First-principles data

With DFT (r2SCAN), we obtain for an O atom (bonded to 3 Ga; 2.96 Å from the defect) (the lower in shift of 2 such) at an O vacancy (charge 0; the missing O was bonded to 3 Ga; nearest metals Ga at 1.3 Å, Ga at 1.7 Å, Ga at 3.0 Å, Ga at 3.2 Å and Ga at 3.3 Å) in amorphous Ga2O3 (remark: not checked against measurements; a learned potential made the glass; includes a lasting rearrangement of the glass; with the core hole its sign may differ) an initial-state O 1s binding-energy shift (relative to its element's mean in the defect-free film) of 0.27 eV and an initial-state O 1s binding-energy shift (relative to the same atom without the defect) of -0.15 eV.

With ωB97M-V//ωB97X-D3(BJ), we obtain for gaseous CoHF2 (name: difluorohydridocobalt) a Co 3d share of the orbital emptied by vertical ionization of 82 %, a F 2p share of the orbital emptied by vertical ionization of 12 %, a Co 4s share of the orbital emptied by vertical ionization of 5 % and a root-mean-square radius of the orbital emptied by vertical ionization of 0.9 Å.

Calculations on the complex formed by a substitutional Au atom and a substitutional C atom in diamond cubic silicon (charge -1, spin 1, about C3v symmetry, nucleus: Si with 3 Si at 2.35 Å and 1 Au at 2.47 Å, 2.47 Å from the atom with the most spin, mean of 3 alike) with DD-PBE0 on HSE06 geometries (remark: the isotropic part lacks core polarization) yield an isotropic ²⁹Si hyperfine coupling a of -82.7 MHz and an axial ²⁹Si hyperfine coupling b (A∥ = a + 2b) of -13.3 MHz.

Calculations on dissociation of adsorbed CH$_3$NH$_2$ into CH$_2$NH$_2$* and H* on Si-terminated NiSi$_2$(111) with harmonic transition-state theory on r2SCAN+rVV10//rev-vdW-DF2 (remark: the same calculation in rev-vdW-DF2 missed its lab check on barriers) yield a log10 of the forward rate constant in s⁻¹ (200 °C) of -8.6, a log10 of the forward rate constant in s⁻¹ (300 °C) of -4.7, a log10 of the forward rate constant in s⁻¹ (400 °C) of -2.0, a log10 of the backward rate constant in s⁻¹ (300 °C, per site at unit coverages) of -3.4 and a log10 of the reaction probability per collision from the gas (300 °C) of -10.9.

Calculations on an O atom (neighbours Zn at 1.95 Å (which has 4 O), Zn at 2.02 Å (5 O), Zn at 2.11 Å (3 O), In at 2.36 Å (6 O); 3.53 Å from the defect) at an O vacancy holding one H (charge 0; as H on metal; the missing O was bonded to 1 Ga and 2 Zn; nearest metals Ga at 1.8 Å, Zn at 2.1 Å, Zn at 2.7 Å, Zn at 2.8 Å and Zn at 3.7 Å) in amorphous In-Ga-Zn oxide (In:Ga:Zn = 1:1:2) with LAK on r2SCAN geometries (remark: not checked against measurements; a learned potential made the glass; it may ionize in a larger cell; this form is never the stable one in HSE06) yield an isotropic ¹⁷O hyperfine coupling of -102 MHz, a principal ¹⁷O hyperfine value (smallest in size) of -92.0 MHz, a principal ¹⁷O hyperfine value (middle in size) of -92.0 MHz and a principal ¹⁷O hyperfine value (largest in size) of -121 MHz.

With PBEsol ΔSCF on r2SCAN+rVV10 geometries, we obtain for a C atom (in C3H7O; bonded to 3 H and C; C-C 1.52 Å) of reacted iPrOH (split into C3H7O (on Al) and H (on N)) on clean (10-10) surface of AlN (adsorbate coverage of 1.08 per nm²) (remark: not checked against measurements; other products may be lower) a core-level C 1s binding-energy shift (relative to C bonded to 3 H and C in gaseous iPrOH) of -1.24 eV.

With DFT (LDA), we obtain for w-Al$_{0.75}$Sc$_{0.25}$N:La with La at 16.7% of cation sites (single-domain (0001) epitaxial film, -2% biaxial strain, alloy modeled by one Al$_{28}$Sc$_{12}$La$_8$N$_{48}$ SQS) (remark: the same calculation in r2SCAN+rVV10 missed its lab check) a piezoelectric constant d33,f of a clamped film (along its normal) of 6.68 pm/V.

With ωB97M-V//ωB97X-D3(BJ), we obtain for the gas-phase fragmentation [GeH$_3$(OH)]⁺ → [GeH$_3$]⁺ + OH (remark: not checked against measurements) a dissociation energy at 0 K of 1.48 eV.